Computed values

With r2SCAN, we obtain for a neutral F vacancy in Rb2CrF6 [Fm-3m] (36-atom cell, from the pure elements) (remark: doubtful: the reference from which the result counts may be unsound) a defect formation enthalpy ΔHf of 2.23 eV.
Calculations on a neutral Ga-on-Ag antisite in AgGaBr2I2 [P1] (30-atom cell, from the pure elements) with SOGGA (remark: doubtful: it includes the strain energy of another functional's geometry) yield a defect formation enthalpy ΔHf of 0.02 eV.
Calculations on a neutral As vacancy (next to 6 Rh and 3 Ti) in TiRhAs [P31m] (27-atom cell, from the pure elements) with r2SCAN yield a defect formation enthalpy ΔHf of 1.84 eV.
Calculations on a neutral Si-on-Mn antisite (next to 3 Mn and 5 Si) in Mn11Si5 [Pm-3m] (32-atom cell, Si-rich) with r2SCAN (remark: doubtful) yield a defect formation enthalpy ΔHf of -0.60 eV.
With MACE-MPA-0 (machine-learned potential), we obtain for the neutral V_Pt defect (next to 7 Al and 1 Ni) in orthorhombic Pt3NiCuAl7 [Amm2, orthorhombic] (24-atom supercell, elemental reference states) a defect formation enthalpy ΔHf of 3.21 eV.
Calculations on the neutral V_Mn defect in tetragonal MnCo2Si [P4/mmm, tetragonal] (32-atom supercell, elemental reference states) with PBEsol yield a defect formation enthalpy ΔHf of 1.63 eV.
Calculations on the neutral Nb_i defect in trigonal Hf2Zr2NbS10 [P-3m1, trigonal] (45-atom supercell, elemental reference states) with r²SCAN+D3(BJ) yield a defect formation enthalpy ΔHf of 0.25 eV.
With vdW-DF-cx, we obtain for a neutral V interstitial in PtV2Se6 [C2/m] (27-atom cell, from the pure elements) (remark: doubtful: it includes the strain energy of another functional's geometry) a defect formation enthalpy ΔHf of -0.30 eV.